Simulation summary

Task: estimate the DFT (r2SCAN) result for polar orthorhombic (Pca21) HfO2 with Ce on 6.25% of the cation sites (single-domain (111) epitaxial film at -1% in-plane biaxial strain, single Hf30Ce2O64 SQS, 1 ∥ long axis, 3 ∥ polarization defined relative to the fluorite phase) (remark: not checked against measurements).
Answer: elastic constant C44 95 GPa, elastic constant C55 92 GPa and elastic constant C66 133 GPa

Q: What does DFT (r2SCAN) give for polar orthorhombic (Pca21) HfO2 with Si on 6.25% of the cation sites (single-domain (001) epitaxial film at 0% in-plane biaxial strain, single Hf30Si2O64 SQS, 1 ∥ long axis, 3 ∥ polarization defined relative to the fluorite phase) (remark: not checked against measurements)?
A: The elastic constant C44 is 87 GPa, the elastic constant C55 is 34 GPa and the elastic constant C66 is 99 GPa.

Q: What does DFT-LDA give for Tb-substituted polar orthorhombic HfO2 with Tb on 12.5% of cation sites and 3.12% of the O sites vacant to compensate it (zero stress, single Hf28Tb4O62 SQS, single domain, axis 1 ∥ long axis, axis 3 ∥ P (fluorite reference)) (remark: not checked against measurements)?
A: The elastic constant C44 is 76 GPa, the elastic constant C55 is 65 GPa and the elastic constant C66 is 105 GPa.

Task: estimate the DFT (r2SCAN) result for polar orthorhombic (Pca21) Hf0.5Zr0.5O2 ((001) film at -2% biaxial strain, one quasi-random Hf16Zr16O64 cell, single domain, axis 1 the long one and 3 along the polarization as counted from fluorite) (remark: not checked against measurements).
Answer: elastic constant C44 96 GPa, elastic constant C55 103 GPa and elastic constant C66 150 GPa

Q: What does hybrid DFT (HSE06) give for polar orthorhombic (Pca2_1) ZrO2, La on 6.25% of cation sites, Y on 6.25% of cation sites, compensating O vacancies on 3.12% of O sites (zero stress, single Zr28La2Y2O62 SQS, single domain, axis 1 ∥ long axis, axis 3 ∥ P (fluorite reference)) (remark: not checked against measurements; the polar phase is strongly distorted)?
A: The elastic constant C44 is 60 GPa, the elastic constant C55 is 53 GPa and the elastic constant C66 is 74 GPa.

Q: What does DFT (PBEsol) give for Ca-substituted polar orthorhombic Hf0.5Zr0.5O2 with Ca on 6.25% of cation sites and 3.12% of the O sites vacant to compensate it (single-domain (111) epitaxial film at +2% in-plane biaxial strain, single Hf15Zr15Ca2O62 SQS, 1 ∥ long axis, 3 ∥ polarization defined relative to the fluorite phase) (remark: not checked against measurements)?
A: The elastic constant C44 is 67 GPa, the elastic constant C55 is 51 GPa and the elastic constant C66 is 80 GPa.

Task: estimate the DFT-LDA result for polar orthorhombic (Pca21) Hf0.5Zr0.5O2 with Gd on 6.25% of the cation sites and compensating vacancies on 1.56% of the O sites ((111) film at +2% biaxial strain, one quasi-random Hf15Zr15Gd2O63 cell, single domain, axis 1 the long one and 3 along the polarization as counted from fluorite) (remark: not checked against measurements).
Answer: elastic constant C44 78 GPa, elastic constant C55 65 GPa and elastic constant C66 101 GPa

Task: estimate the r2SCAN+rVV10 result for polar orthorhombic (Pca21) ZrO2 with Gd on 12.5% of the cation sites, Si on 6.25% of the cation sites and compensating vacancies on 3.12% of the O sites (stress-free, one quasi-random Zr26Gd4Si2O62 cell, single domain, axis 1 the long one and 3 along the polarization as counted from fluorite) (remark: not checked against measurements; the polar phase is strongly distorted).
Answer: elastic constant C44 58 GPa, elastic constant C55 58 GPa and elastic constant C66 84 GPa

Task: estimate the hybrid DFT (HSE06) result for Zn-substituted polar orthorhombic Hf0.5Zr0.5O2 with Zn on 9.38% of cation sites and 4.69% of the O sites vacant to compensate it (zero stress, single Zr15Hf14Zn3O61 SQS, single domain, axis 1 ∥ long axis, axis 3 ∥ P (fluorite reference)) (remark: not checked against measurements; linear only in small strains).
Answer: elastic constant C44 70 GPa, elastic constant C55 64 GPa and elastic constant C66 81 GPa

Q: What does hybrid DFT (HSE06) give for polar orthorhombic (Pca21) ZrO2 with Ba on 6.25% of the cation sites and W on 6.25% of the cation sites (zero stress, single Zr28Ba2W2O64 SQS, single domain, axis 1 ∥ long axis, axis 3 ∥ P (fluorite reference)) (remark: not checked against measurements; the polar phase is strongly distorted)?
A: The elastic constant C44 is 52 GPa, the elastic constant C55 is 35 GPa and the elastic constant C66 is 70 GPa.

Task: estimate the r2SCAN+rVV10 result for Sn-doped polar orthorhombic (Pca2_1) Hf0.5Zr0.5O2 with Sn on 6.25% of the cation sites and uncompensated vacancies on 3.12% of the O sites (zero stress, single Hf15Zr15Sn2O62 SQS, single domain, axis 1 ∥ long axis, axis 3 ∥ P (fluorite reference)) (remark: not checked against measurements).
Answer: elastic constant C44 84 GPa, elastic constant C55 85 GPa and elastic constant C66 111 GPa

Task: estimate the DFT (PBEsol) result for Sc-substituted polar orthorhombic HfO2 with Sc on 6.25% of cation sites and 1.56% of the O sites vacant to compensate it (single-domain (111) epitaxial film at -1% in-plane biaxial strain, single Hf30Sc2O63 SQS, 1 ∥ long axis, 3 ∥ polarization defined relative to the fluorite phase) (remark: not checked against measurements).
Answer: elastic constant C44 86 GPa, elastic constant C55 90 GPa and elastic constant C66 127 GPa

Task: estimate the r2SCAN+rVV10 result for polar orthorhombic (Pca21) ZrO2 with Y on 6.25% of the cation sites and Ta on 6.25% of the cation sites (single-domain (001) epitaxial film at +2% in-plane biaxial strain, single Zr28Y2Ta2O64 SQS, 1 ∥ long axis, 3 ∥ polarization defined relative to the fluorite phase) (remark: not checked against measurements).
Answer: elastic constant C44 80 GPa, elastic constant C55 65 GPa and elastic constant C66 97 GPa

Q: What does DFT (PBEsol) give for Ca-substituted polar orthorhombic HfO2 with Ca on 6.25% of cation sites and 3.12% of the O sites vacant to compensate it (single-domain (001) epitaxial film at 0% in-plane biaxial strain, single Hf30Ca2O62 SQS, 1 ∥ long axis, 3 ∥ polarization defined relative to the fluorite phase) (remark: not checked against measurements)?
A: The elastic constant C44 is 83 GPa, the elastic constant C55 is 76 GPa and the elastic constant C66 is 109 GPa.

Q: What does DFT (PBEsol) give for polar orthorhombic (Pca2_1) HfO2, Y on 12.5% of cation sites, Si on 6.25% of cation sites, compensating O vacancies on 3.12% of O sites (zero stress, single Hf26Y4Si2O62 SQS, single domain, axis 1 ∥ long axis, axis 3 ∥ P (fluorite reference)) (remark: not checked against measurements; the polar phase is strongly distorted)?
A: The elastic constant C44 is 63 GPa, the elastic constant C55 is 50 GPa and the elastic constant C66 is 85 GPa.

Q: What does DFT-LDA give for o-HfO2 (Pca2₁, polar) ((111) thin film under -2% epitaxial strain, equal biaxial, single-domain, Cartesian 1 along the longest lattice vector, 3 along +P with fluorite as the zero of polarization) (remark: not checked against measurements)?
A: The elastic constant C44 is 100 GPa, the elastic constant C55 is 112 GPa and the elastic constant C66 is 155 GPa.

Task: estimate the DFT (PBEsol) result for polar orthorhombic (Pca21) ZrO2 with La on 6.25% of the cation sites, Ce on 3.12% of the cation sites and compensating vacancies on 1.56% of the O sites (stress-free, one quasi-random Zr29La2CeO63 cell, single domain, axis 1 the long one and 3 along the polarization as counted from fluorite) (remark: not checked against measurements).
Answer: elastic constant C44 74 GPa, elastic constant C55 67 GPa and elastic constant C66 98 GPa

Task: estimate the DFT (PBEsol) result for polar orthorhombic (Pca21) ZrO2 with Ce on 6.25% of the cation sites (single-domain (111) epitaxial film at -1% in-plane biaxial strain, single Zr30Ce2O64 SQS, 1 ∥ long axis, 3 ∥ polarization defined relative to the fluorite phase) (remark: not checked against measurements).
Answer: elastic constant C44 80 GPa, elastic constant C55 83 GPa and elastic constant C66 118 GPa

Q: What does DFT (r2SCAN) give for polar orthorhombic (Pca21) HfO2 with Mg on 6.25% of the cation sites and Ta on 12.5% of the cation sites (zero stress, single Hf26Ta4Mg2O64 SQS, single domain, axis 1 ∥ long axis, axis 3 ∥ P (fluorite reference)) (remark: not checked against measurements)?
A: The elastic constant C44 is 90 GPa, the elastic constant C55 is 82 GPa and the elastic constant C66 is 125 GPa.

Q: What does DFT (r2SCAN) give for o-HfO2 (Pca2₁, polar) with 3.12% of O sites vacant and uncompensated ((001) layer strained +2% along both in-plane axes, Hf32O62 cell, single ferroelectric domain, long axis labeled 1, polarized along axis 3 relative to the fluorite structure) (remark: not checked against measurements)?
A: The elastic constant C44 is 90 GPa, the elastic constant C55 is 72 GPa and the elastic constant C66 is 112 GPa.

Q: What does DFT (r2SCAN) give for polar orthorhombic (Pca21) HfO2 with Ce on 25% of the cation sites (zero stress, single Hf24Ce8O64 SQS, single domain, axis 1 ∥ long axis, axis 3 ∥ P (fluorite reference)) (remark: not checked against measurements)?
A: The elastic constant C44 is 80 GPa, the elastic constant C55 is 70 GPa and the elastic constant C66 is 101 GPa.

Task: estimate the DFT-LDA result for polar orthorhombic (Pca21) ZrO2 with Sr on 3.12% of the cation sites and W on 3.12% of the cation sites (zero stress, single Zr30SrWO64 SQS, single domain, axis 1 ∥ long axis, axis 3 ∥ P (fluorite reference)) (remark: not checked against measurements).
Answer: elastic constant C44 83 GPa, elastic constant C55 88 GPa and elastic constant C66 123 GPa

Q: What does DFT-LDA give for polar orthorhombic (Pca21) Hf0.5Zr0.5O2 with Al on 12.5% of the cation sites and F on 6.25% of the anion sites (stress-free, one quasi-random Hf14Zr14Al4O60F4 cell, single domain, axis 1 the long one and 3 along the polarization as counted from fluorite) (remark: not checked against measurements; a more distorted form of the stress-free polar phase is lower)?
A: The elastic constant C44 is 79 GPa, the elastic constant C55 is 57 GPa and the elastic constant C66 is 101 GPa.

Q: What does DFT (r2SCAN) give for polar orthorhombic (Pca21) Hf0.5Zr0.5O2 with Ga on 6.25% of the cation sites and F on 3.12% of the anion sites (stress-free, one quasi-random Hf15Zr15Ga2O62F2 cell, single domain, axis 1 the long one and 3 along the polarization as counted from fluorite) (remark: not checked against measurements)?
A: The elastic constant C44 is 81 GPa, the elastic constant C55 is 70 GPa and the elastic constant C66 is 110 GPa.

Task: estimate the DFT-LDA result for Sc-substituted polar orthorhombic ZrO2 with Sc on 6.25% of cation sites and 1.56% of the O sites vacant to compensate it (single-domain (111) epitaxial film at +3% in-plane biaxial strain, single Zr30Sc2O63 SQS, 1 ∥ long axis, 3 ∥ polarization defined relative to the fluorite phase) (remark: not checked against measurements).
Answer: elastic constant C44 58 GPa, elastic constant C55 26 GPa and elastic constant C66 60 GPa

Task: estimate the DFT (r2SCAN) result for Er-substituted polar orthorhombic ZrO2 with Er on 6.25% of cation sites and 1.56% of the O sites vacant to compensate it (single-domain (111) epitaxial film at +2% in-plane biaxial strain, single Zr30Er2O63 SQS, 1 ∥ long axis, 3 ∥ polarization defined relative to the fluorite phase) (remark: not checked against measurements).
Answer: elastic constant C44 71 GPa, elastic constant C55 42 GPa and elastic constant C66 82 GPa

Task: estimate the hybrid DFT (HSE06) result for polar orthorhombic (Pca21) ZrO2 with Ge on 6.25% of the cation sites (zero stress, single Zr30Ge2O64 SQS, single domain, axis 1 ∥ long axis, axis 3 ∥ P (fluorite reference)) (remark: not checked against measurements).
Answer: elastic constant C44 79 GPa, elastic constant C55 47 GPa and elastic constant C66 92 GPa

Task: estimate the hybrid DFT (HSE06) result for Sc- and F-doped o-HfO2 (Pca2₁), Sc on 12.5% of cation sites and F on 6.25% of anion sites (zero stress, single Hf28Sc4O60F4 SQS, single domain, axis 1 ∥ long axis, axis 3 ∥ P (fluorite reference)) (remark: not checked against measurements).
Answer: elastic constant C44 92 GPa, elastic constant C55 85 GPa and elastic constant C66 123 GPa

Task: estimate the DFT (PBEsol) result for Mg-substituted polar orthorhombic HfO2 with Mg on 3.12% of cation sites and 1.56% of the O sites vacant to compensate it (single-domain (111) epitaxial film at 0% in-plane biaxial strain, single Hf31MgO63 SQS, 1 ∥ long axis, 3 ∥ polarization defined relative to the fluorite phase) (remark: not checked against measurements).
Answer: elastic constant C44 85 GPa, elastic constant C55 83 GPa and elastic constant C66 121 GPa

Q: What does r2SCAN+rVV10 give for charge-compensated Mo-doped polar orthorhombic Hf0.5Zr0.5O2 (Pca2_1) with Mo on 12.5% and vacancies on 6.25% of the cation sites (zero stress, single Zr14Hf12Mo4O64 SQS, single domain, axis 1 ∥ long axis, axis 3 ∥ P (fluorite reference)) (remark: not checked against measurements)?
A: The elastic constant C44 is 59 GPa, the elastic constant C55 is 26 GPa and the elastic constant C66 is 73 GPa.

Q: What does DFT-LDA give for polar orthorhombic (Pca21) Hf0.5Zr0.5O2 with Sr on 3.12% of the cation sites and compensating vacancies on 1.56% of the O sites ((001) film at +2% biaxial strain, one quasi-random Zr16Hf15SrO63 cell, single domain, axis 1 the long one and 3 along the polarization as counted from fluorite) (remark: not checked against measurements)?
A: The elastic constant C44 is 83 GPa, the elastic constant C55 is 75 GPa and the elastic constant C66 is 105 GPa.

Q: What does DFT (PBEsol) give for polar orthorhombic (Pca21) ZrO2 with La on 6.25% of the cation sites and Nb on 6.25% of the cation sites (single-domain (001) epitaxial film at +2% in-plane biaxial strain, single Zr28La2Nb2O64 SQS, 1 ∥ long axis, 3 ∥ polarization defined relative to the fluorite phase) (remark: not checked against measurements)?
A: The elastic constant C44 is 70 GPa, the elastic constant C55 is 51 GPa and the elastic constant C66 is 82 GPa.